First-principles data

compound & symmetry & system & method & remark & result \\
\hline
interstitial H in a non-crystalline In-Ga-Zn mixed oxide (In:Ga:Zn = 3:1:1 by moles of metal) & - & sample-averaged & HSE & a learned potential made the glass; not checked against measurements; the RPA puts such levels lower in energy & energy below the CB edge at which the formation energies of the most stable +1 site and the most stable -1 site cross (hydride only for charge -1) -1.15 eV \\
reaction MoSF4⁺(g, rearranged) → MoF4⁺(g) + S(g) & - & - & ωB97M-V//ωB97X-D3(BJ) & not checked against measurements; unsure, as CCSD(T) disagrees & energy of dissociation at 0 K 2.17 eV \\
the reaction Si3H8* + F* → SiH3SiH2SiH2* + HF* on Si-terminated C49-TiSi2(021) (axes a < c < b) & - & - & harmonic transition-state theory on RPBE//rev-vdW-DF2 & an adsorbate has partly split; the surface itself rearranges; a lower path, on which other bonds change too, may exist; a much lower path may exist & 200 °C forward rate constant per site at unit coverages, log10(k/s⁻¹) -10.7; 300 °C forward rate constant per site at unit coverages, log10(k/s⁻¹) -6.5; 400 °C forward rate constant per site at unit coverages, log10(k/s⁻¹) -3.5 \\
W (tungsten) & Im-3m & freestanding 3.01-nm-thick (100)-oriented thin film, number of atomic layers N = 19 & r²SCAN & - & relaxed d_1,2 (top layer = 1) 1.395 Å; relaxed d_2,3 (top layer = 1) 1.631 Å; relaxed d_3,4 (top layer = 1) 1.562 Å \\
reaction PH2(CH=CH2)(g) + e⁻ → PH2(g) + C2H3⁻(g) & - & - & r2SCAN-D4//ωB97X-D3(BJ) & not checked against measurements & minimum energy thermochemically required for the reaction at 0 K 2.69 eV \\
NbN (niobium nitride) & Fm-3m & tensile loading in the [100] direction, uniaxial stress state & r²SCAN & in r2SCAN the structure is unstable, or nearly so, even before it's strained & small-strain Young's modulus 649 GPa \\
the gas-phase dissociative electron attachment e⁻ + NbMe5 → NbMe4⁻ + CH3 & - & - & r2SCAN-D4//ωB97X-D3(BJ) & not checked against measurements & minimum energy thermochemically required for the reaction at 0 K 1.17 eV \\
uncovered (0001) face of ruthenium & - & band of the Mo-Cl stretch of Cl bonded to Mo (mixed with the Ru-O stretch of O bonded to Mo and Ru; one mode per cell) at the reacting site after the step MoO2Cl2 → MoO2Cl* + Cl*, cell covering 1.0 square nanometres & r2SCAN+rVV10 & not checked against measurements; the product may have lower forms & IR intensity per cell with the field normal to the surface 16 km/mol \\
monoclinic (P21/c) Hf0.5Zr0.5O2 with Y on 3.12% of the cation sites, Gd on 3.12% of the cation sites and compensating vacancies on 1.56% of the O sites & - & stress-free, one quasi-random Hf15Zr15YGdO63 cell & HSE & not checked against measurements & pseudocubic short-axis length 5.173 Å; intermediate pseudo-cubic cell parameter 5.197 Å; longest pseudocubic axis 5.336 Å \\
Si (silicon) & - & Ta_i center, charge 0, spin 1/2, about C3v symmetry, nucleus: Si with 4 Si at 2.35 to 2.36 Å, 6.09 Å from the atom with the most spin, mean of 6 alike & r2SCAN on HSE06 geometries & sensitive to the k-mesh & site spin magnetisation (Voronoi-cell integration) 0.006 electrons \\
bare TiN(100) & - & bis(dimethylamino)dimethylsilane adsorbed, 1.16 nm² cell & optB88-vdW//r2SCAN+rVV10 & not checked against measurements & adsorption energy of the intact molecule, negative when bound -1.40 eV \\
AlAs (aluminum arsenide) & - & O_i center, charge state 0, 1×10²⁰ defects per cm³ & PBEsol (partly with r2SCAN force constants) + T-matrix and Boltzmann transport & the same calculation in r2SCAN missed its lab check; from a small supercell, whose images affect the defect strongly; rough, as an atom is too loosely held to be harmonic & lattice thermal conductivity κL at 200 K 56.7 W/m-K; lattice thermal conductivity κL at 400 K 30.5 W/m-K; lattice thermal conductivity κL at 600 K 20.7 W/m-K \\
Al (aluminum) & Fm-3m & free-standing [110] nanowire (d = 1.28 nm), 23 atoms per period & r²SCAN & - & electronic density of states at the Fermi energy, N(EF) 0.482 states/(eV atom) \\
Zn-decorated Σ11 (113)[1-10] STGB of FCC Cu & - & replacing Cu, 3.14 solute atoms per nm² & r2SCAN + Landauer transport & this method missed its lab check on pure metals' clean boundaries; may not be converged & added area-specific resistance vs. the undoped boundary 0.0131 fΩ m²; area-specific resistance 0.0781 fΩ m²; electron reflection coefficient R (mean) 8.14 %; Landauer conductance divided by cross-sectional area 1.042 ×10¹⁵ S/m² \\
clean amorphous InGaZnO4 & - & surface Zn atom (bonded to 3 O, and to Cl of the adsorbate; 1.7 Å below the adsorbate-free surface's top heavy atom) beside intact adsorbed ZrCl4, adsorbed at an areal density of 0.86/nm² & PBEsol ΔSCF on r2SCAN+rVV10 geometries & its lab check passed, but had no case like this; one small patch, and a learned potential made the glass & ΔBE(Zn 2p3/2) vs. the substrate peak 0.53 eV \\
SnCl4 adsorbed on bare anatase TiO2(101) & - & coverage 0.86 per nm², intact & ωB97M-V//r2SCAN+rVV10 & not checked against measurements & adsorbate binding energy Eb (more negative = stronger binding) -1.54 eV \\
gaseous Sb(NMe2) & - & - & PBE0-D3(BJ) & a ground state's spin is unsure & EBS − ET (broken-symmetry singlet vs triplet) 11.1 kJ/mol \\
the product complex of the gas-phase protolysis Ru(EtCp)2 + CH3OH → Ru(CH3O)(EtCp) + EtCpH & - & singlet; EtCpH: 1-ethylcyclopentadiene & PW6B95-D3(BJ)//ωB97X-D3(BJ) & not checked against measurements & enthalpy minus the summed enthalpies of the isolated reactants, all at 298 K 128.4 kJ/mol \\
CuCl adsorbed on Al-terminated θ-CuAl2(001) precovered with 15.7 Al per nm² & - & 1.46 nm² cell & optB88-vdW//rev-vdW-DF2 & the same calculation in rev-vdW-DF2 missed its lab check on clean surfaces; the surface itself rearranges; an adsorbed state may be short-lived; it may split as it lands & adsorption energy ΔE_ads (exothermic negative) -3.54 eV \\
clean a-Al2O3 surface & - & tetrakis(ethylmethylamido)hafnium adsorbed, cell footprint 1.11 nm² & r2SCAN+rVV10 & crowded by its periodic images; includes a rearrangement of the surface; one patch of a glass that a learned potential made & shortest nitrogen–aluminum distance, from the molecule to the surface 1.91 Å; shortest hafnium–oxygen distance, from the molecule to the surface 2.17 Å; relative lengthening of the molecule's most elongated Hf-N bond upon adsorption 16 %; sum of the Bader net atomic charges over the adsorbed molecule -0.15 e \\
dissociative attachment process e + SnH2I → H⁻ + SnHI in the gas phase & - & - & CCSD(T)//ωB97X-D3(BJ) & not checked against measurements & minimum energy thermochemically required for the reaction at 0 K 0.87 eV \\
gaseous RuOCl3 & - & name: trichlorooxoruthenium & ωB97X-D3(BJ) & - & Ru–O interatomic distance 1.618 Å; shortest distance from the central ruthenium atom to a ligand chlorine atom 2.192 Å; longest centre–ligand distance r_max(Ru–Cl) 2.207 Å; narrowest Cl–Ru–Cl angle 96 degrees; widest Cl–Ru–Cl angle 111 degrees; minimum Cl-Ru-O angle 109 degrees \\
Mg_i in amorphous Ta2N & - & inserted into the largest voids, then relaxed, average over sites & RPBE on r2SCAN geometries & not checked against measurements; a learned potential made the glass; the glass settled further at some sites & dissolution energy relative to bulk Mg 0.74 eV \\
one Sb atom on suspended single-layer 1H-MoSe2 with two adjacent Se2 double vacancies, each an empty column & - & at the relaxed adatom position & r2SCAN+rVV10 & - & atoms-in-molecules (AIM) charge on Sb 0.02 e; Hirshfeld atomic spin moment, Sb 0.02 μ_B; M_tot 1 μ_B; shortest Sb–Mo interatomic distance 2.71 Å \\